formula & system & theory & remark & Bader charge of the reacting W atom at the transition state [e] & Bader charge of the reacting C atom at the transition state [e] & Bader charge of the reacting H atom at the transition state [e] \\
\hline
W(110), with half a layer of O in threefold hollows (2×1) & reaction HfCp(NMe2)3 → C11H22HfN3* + H* (by C-H scission, on the surface's metal atoms; HfCp(NMe2)3 = (cyclopentadienyl)tris(dimethylamido)hafnium), 1.13 nm² cell & r2SCAN+rVV10 & crowded by its periodic images & 0.51 & 0.16 & -0.19 \\